Calculated properties

We ran transition-state theory on optB88-vdW//r2SCAN+rVV10 on MoCl5 adsorbed on a full inhibitor layer of acetic acid (bound by AcOH + NH2* → C2H3O2* + NH3; 4.3 per nm²) on NH$_2$/NH-terminated amorphous Si$_3$N$_4$ (4.3 NH$_2$/nm², 4.3 NH/nm²) (cell footprint 1.16 nm², gas pressure set to 10 Pa) (remark: not checked against measurements; one patch of a glass that a learned potential made; the slab has a lower form; with estimated vibrations) and found that its common logarithm of the fraction of sites occupied by the intact molecule at equilibrium at 400 °C, disregarding reactions is -8.7.

We ran transition-state theory on optB88-vdW//r2SCAN+rVV10 on H2 adsorbed on amorphous SiO$_2$ substrate (OH density 4.1/nm²) after the Ru(tmm)(CO)$_3$ precursor chemisorbs on O-H* without ligand loss to give O-Ru(CO)$_3$(tmm·H)* (cell footprint 1.45 nm², gas pressure set to 10 Pa) (remark: not checked against measurements; one patch of a glass that a learned potential made; the slab has a lower form) and found that its common logarithm of the fraction of sites occupied by the intact molecule at equilibrium at 250 °C, disregarding reactions is -7.8.